Calculated properties

Calculations on the Cu vacancy on fcc Cu(100) (ideal cut) with r2SCAN meta-GGA (remark: not checked against measurements) yield a formation energy relative to the bulk of 0.59 eV.

Calculations on the reaction O-Sn(NMe2)3* → O-Sn(NMe2)(NMeCH2)* + HNMe2 (hydrogen transfer between ligands; following O-H* + Sn(NMe2)4 → O-Sn(NMe2)3* + HNMe2; the grafted Sn is bonded to one O of the surface) on silanol-terminated SiO₂(101) in the α-cristobalite structure, αOH = 4.9 OH/nm² (single silanols only) (1.63 nm² cell) with transition-state theory on r²SCAN+rVV10 (remark: not checked against measurements; a lower path may exist) yield a log k (base 10, s⁻¹), 100 °C of -12.7, a log k (base 10, s⁻¹), 200 °C of -7.4, a log k (base 10, s⁻¹), 300 °C of -4.0 and a log k (base 10, s⁻¹), 400 °C of -1.5.

Calculations on Al on Si's site next to Sn on Si's site in diamond cubic Si (Fd-3m) (in its lowest form at each charge) with r2SCAN meta-GGA yield a minimum principal component of the elastic dipole tensor for q = 0 (positive = expansive) of 4.7 eV, a middle principal value of the elastic dipole tensor Pij at q = 0 (positive = expands the crystal) of 12.8 eV and a maximum eigenvalue of the elastic dipole tensor Pij for q = 0 (positive = expansive) of 12.8 eV.

With r²SCAN+rVV10, we obtain for m-phase Hf₀.₅Zr₀.₅O₂ (P21/c) containing aluminum at 6.25% and tantalum at 6.25% of all cations (clamped to the polar phase's (001) plane at -2% biaxial strain, in its own lowest orientation, one quasi-random Hf14Zr14Al2Ta2O64 cell) (remark: not checked against measurements) a mean static dielectric constant at fixed strain of 18.3, a static εzz at fixed strain, z along the film normal, the long axis along z and the twofold axis normal to z of 15.6, a direction-averaged optical permittivity of 4.76, a smallest principal static relative permittivity, strain-clamped of 15.3, an intermediate principal value of the clamped static dielectric tensor of 19.6 and a maximum principal static dielectric constant, strain-clamped of 20.0.

Calculations on a 3-atom Nb cluster on Ru(0001) (lowest form found, unreacted with the surface) with DFT (PBEsol) (remark: the same calculation in r2SCAN+rVV10 missed its lab check) yield a −E_form per atom of the adsorbed cluster, relative to isolated adatoms (positive = stable) of -0.08 eV, an energy required to detach a single atom from the cluster onto the bare surface as an isolated adatom of -0.06 eV and an energy per atom relative to the bulk metal of 0.13 eV.

Calculations on the WF₄ + HF abstraction channel of the gas-phase H + WF₅ reaction with r²SCAN-D4//ωB97X-D3(BJ) (remark: the same calculation in ωB97M-V missed its lab check on activation energies; spin-contaminated; strong spin-orbit coupling is left out) yield an activation enthalpy at 298 K relative to the separated reactants on the singlet surface of 29.9 kJ mol⁻¹.

Calculations on SiMe3Cl adsorbed on bare β-Si3N4(0001) (coverage 0.67 per nm², intact) with RPA+rSE@PBEsol//r²SCAN+rVV10 (remark: not checked against measurements; the surface is metastable, as it has a lower form; at best metastable, as a reacted form is lower in r2SCAN+rVV10) yield a binding energy to the surface (negative if bound) of -1.17 eV.

With HISS, we obtain for F interstitial in amorphous In-Zn-O (In:Zn = 2:1) (mean over sites, Fermi level at the conduction band minimum, against ½F2) (remark: a learned potential made the glass; not checked against measurements) an E_f (q = -1) of -3.47 eV.

With ωB97M-V//ωB97X-D3(BJ), we obtain for the MoHF₃⁻ + H dissociation channel of isolated MoH₂F₃⁻ (remark: not checked against measurements) an energy of dissociation at 0 K of 2.45 eV.

Calculations on N at a substitutional site (N_{C}) in C (carbon) (Fd3̄m) (charge -1, no free-carrier scattering) with PBEsol (partly with r²SCAN force constants) + T-matrix and Boltzmann transport (remark: the same calculation in r2SCAN missed its lab check on dopants that give free carriers; from a small supercell, whose images affect the defect strongly) yield a lattice thermal conductivity at 300 K for a defect concentration of 1 × 10¹⁷ cm⁻³ of 2310 W/(m K), a lattice component of the thermal conductivity at 300 K with 1 × 10¹⁸ defects per cm³ of 2240 W/(m K), a phononic thermal conductivity at 300 K with 1 × 10¹⁹ defects per cubic centimetre of 1830 W/(m K), a phonon thermal conductivity at 300 K and a defect density of 1 × 10²⁰ cm⁻³ of 942 W/(m K) and a lattice part of the thermal conductivity at 300 K with 1 × 10²¹ defects per cm³ of 360 W/(m K).

Calculations on the reaction Si-CH3 + NH3 → Si-NH2 + CH4 of one molecule with one Si-CH3 bond in p-OSG (SiCOH) with 2 CH3 per 3 Si (cell composition Si₂₇C₁₈O₄₅H₅₄) (at one 1.84 Å bond picked for a low transition state and for a low product, with the attacked Si bonded to 3 O and 1 C, and the leaving C to 3 H and 1 Si at angles of 111°, 111° and 111° to the bond) with rev-vdW-DF2 on r²SCAN+rVV10 geometries (remark: the same calculation in r2SCAN+rVV10 missed its lab check on reaction energies; the glass is a bond-switching model) yield a reaction energy (relative to the gas-phase molecule and pristine glass, by-product in the gas phase, negative if exothermic) of -0.72 eV.

Calculations on an N atom (in C6H19AlN3; bonded to H, 2 C and Al; donating an H bond to O) of reacted Al(NMe2)3 (turned into C6H19AlN3 (with H from the slab, on Al and O)) on a-Al₂O₃ (7.2 OH/nm²) (coverage 0.90 per nm²) with r²SCAN on r²SCAN+rVV10 geometries (remark: one small patch, and a learned potential made the glass; the surface is metastable, as it has a lower form; other products may be lower) yield a ground-state QTAIM charge of N of -1.36 e, a net Bader charge of the core-ionized nitrogen atom, core-hole charge included of -1.27 e and a Bader electron gain ΔN of the adsorbate in response to core ionization (overestimates the transferred charge) of 0.12.